Computed values

Calculations on an In atom (neighbours O at 2.02, 2.04, 2.12 and 2.13 Å; nearest metal Ga at 3.17 Å; 2.48 Å from the defect) at an O vacancy (charge +2; the missing O was bonded to 1 In, 2 Ga and 1 Zn; nearest metals Ga at 1.9 Å, Ga at 2.0 Å, Zn at 2.1 Å, In at 2.5 Å and Zn at 3.7 Å) in underdense amorphous InGaZnO₄ of density 5.24 g/cm³ with r²SCAN (remark: such values missed their lab check, which had only other elements; a learned potential made the glass; includes a lasting rearrangement of the glass) yield a ¹¹⁵In NQCC (C_Q) of -323 MHz and a quadrupole asymmetry parameter η of 0.27.
Calculations on an In atom (bonded to 6 O; 3.71 Å from the defect) at an O vacancy (charge 0; the missing O was bonded to 2 In and 1 Ga; nearest metals Ga at 1.6 Å, In at 1.9 Å, In at 2.6 Å, In at 3.5 Å and In at 3.7 Å) in amorphous oxide with a metal composition of In:Ga:Zn = 3:1:1 with LAK on r²SCAN geometries (remark: such values missed their lab check, which had only other elements; a learned potential made the glass; it may ionize in a larger cell) yield a ¹¹⁵In NQCC (C_Q) of -240 MHz.
Calculations on an In atom (bonded to 6 O at 2.14 to 2.34 Å) in amorphous In-Ga-Zn oxide (In:Ga:Zn = 4:2:3) (defect-free, quenched sample 5) with r²SCAN with semicore states (remark: such values missed their lab check, which had only other elements; a learned potential made the glass) yield a ¹¹⁵In NQCC (C_Q) of -195 MHz.
With HSE06 on r²SCAN geometries, we obtain for an In atom (bonded to 6 O; 3.49 Å from the defect) at an O vacancy holding two H (charge 0; as two H on metals; the missing O was bonded to 4 In; nearest metals In at 2.0 Å, In at 2.2 Å, In at 2.3 Å, In at 2.6 Å and In at 3.7 Å) in a-In₂O₃ (remark: such values missed their lab check, which had only other elements; a learned potential made the glass) a ¹¹⁵In NQCC (C_Q) of -190 MHz.
With LAK on r²SCAN geometries, we obtain for an In atom (bonded to 6 O; 2.77 Å from the defect) at interstitial H (charge +1; as a hydroxyl; nearest metals In at 2.4 Å, Ga at 2.7 Å, In at 2.7 Å, In at 2.8 Å and In at 2.9 Å) in amorphous In-Ga oxide (In:Ga = 3:1) (remark: such values missed their lab check, which had only other elements; a learned potential made the glass) a ¹¹⁵In NQCC (C_Q) of 359 MHz.
Calculations on an In atom (bonded to 6 O at 2.09 to 2.34 Å) in amorphous ternary oxide containing indium and zinc in a mole ratio of 5 to 1 (defect-free, quenched sample 1) with LAK on r²SCAN geometries (remark: such values missed their lab check, which had only other elements; a learned potential made the glass) yield a ¹¹⁵In NQCC (C_Q) of -157 MHz.
With r²SCAN, we obtain for an In atom (bonded to 5 O; to 6 O without the defect; 3.66 Å from the defect) at interstitial H (charge -1; as H on metal; nearest metals In at 1.8 Å, Ga at 2.0 Å, Ga at 2.6 Å, Zn at 2.8 Å and In at 3.4 Å) in amorphous oxide with a metal composition of In:Ga:Zn = 5:1:3 (remark: such values missed their lab check, which had only other elements; a learned potential made the glass; usually not the lowest form at this charge; the sign means little, as η is near 1) a ¹¹⁵In NQCC (C_Q) of -167 MHz and a quadrupole asymmetry parameter η of 0.90.
With HSE06 on r²SCAN geometries, we obtain for an In atom (bonded to 6 O; 2.74 Å from the defect) at interstitial H (charge -1; as a hydroxyl; nearest metals In at 2.6 Å, Zn at 2.7 Å, In at 2.7 Å, In at 2.7 Å and In at 2.8 Å) in amorphous oxide with a metal composition of In:Ga:Zn = 2:1:2 (remark: such values missed their lab check, which had only other elements; a learned potential made the glass; it may ionize in a larger cell; metals trap two of the electrons, and in HSE06 such forms are almost never as stable as charge +1; includes a lasting rearrangement of the glass) a ¹¹⁵In NQCC (C_Q) of -202 MHz.
With LAK on r²SCAN geometries, we obtain for an In atom (bonded to 6 O at 2.11 to 2.31 Å) in amorphous oxide with a metal composition of In:Ga:Zn = 10:1:1 (defect-free, quenched sample 1) (remark: such values missed their lab check, which had only other elements; a learned potential made the glass; the sign means little, as η is near 1) a ¹¹⁵In NQCC (C_Q) of -120 MHz.
Calculations on an In atom (neighbours O at 2.07, 2.09, 2.12, 2.15, 2.33 and 2.39 Å; nearest metal In at 3.33 Å; 2.85 Å from the defect) at interstitial H (charge +1; as a hydroxyl; nearest metals In at 2.6 Å, In at 2.8 Å, In at 2.8 Å, In at 3.0 Å and Ga at 3.1 Å) in amorphous oxide with a metal composition of In:Ga:Zn = 2:1:1 with r²SCAN (remark: such values missed their lab check, which had only other elements; a learned potential made the glass) yield a ¹¹⁵In NQCC (C_Q) of 292 MHz and a quadrupole asymmetry parameter η of 0.12.
With r²SCAN, we obtain for an In atom (bonded to 5 O; to 6 O without the defect; 2.65 Å from the defect) at an O vacancy holding one H (charge +1; as H on metal; the missing O was bonded to 3 In and 1 Ga; nearest metals In at 2.1 Å, Ga at 2.2 Å, In at 2.3 Å, In at 2.7 Å and Zn at 3.0 Å) in amorphous oxide with a metal composition of In:Ga:Zn = 4:1:1 (remark: such values missed their lab check, which had only other elements; a learned potential made the glass) a ¹¹⁵In NQCC (C_Q) of -234 MHz and a quadrupole asymmetry parameter η of 0.26.
Calculations on an In atom (bonded to 6 O at 2.10 to 2.31 Å) in amorphous ternary oxide containing indium and gallium in a mole ratio of 1 to 1 (defect-free, quenched sample 2) with HSE06 on r²SCAN geometries (remark: such values missed their lab check, which had only other elements; a learned potential made the glass) yield a ¹¹⁵In NQCC (C_Q) of 221 MHz.
With r²SCAN, we obtain for an In atom (bonded to 5 O; 3.26 Å from the defect) at interstitial H (charge -1; as a hydroxyl; nearest metals In at 2.5 Å, Zn at 2.6 Å, In at 2.7 Å, In at 2.9 Å and In at 2.9 Å) in amorphous ternary oxide containing indium and zinc in a mole ratio of 2 to 1 (remark: such values missed their lab check, which had only other elements; a learned potential made the glass; it may ionize in a larger cell; metals trap two of the electrons, and in HSE06 such forms are almost never as stable as charge +1; includes a lasting rearrangement of the glass) a ¹¹⁵In NQCC (C_Q) of -134 MHz and a quadrupole asymmetry parameter η of 0.65.
Calculations on an In atom (bonded to 6 O at 2.10 to 2.34 Å) in amorphous oxide with a metal composition of In:Ga:Zn = 1:4:1 (defect-free, quenched sample 1) with HSE06 on r²SCAN geometries (remark: such values missed their lab check, which had only other elements; a learned potential made the glass) yield a ¹¹⁵In NQCC (C_Q) of -208 MHz.
Calculations on an In atom (bonded to 5 O; to 6 O without the defect; 3.88 Å from the defect) at an O vacancy (charge +2; the missing O was bonded to 4 In; nearest metals In at 1.8 Å, In at 2.3 Å, In at 2.7 Å, In at 2.7 Å and In at 3.4 Å) in amorphous ternary oxide containing indium and zinc in a mole ratio of 1 to 1 with LAK on r²SCAN geometries (remark: such values missed their lab check, which had only other elements; a learned potential made the glass; the structure isn't a minimum in HSE06; includes a lasting rearrangement of the glass) yield a ¹¹⁵In NQCC (C_Q) of -118 MHz.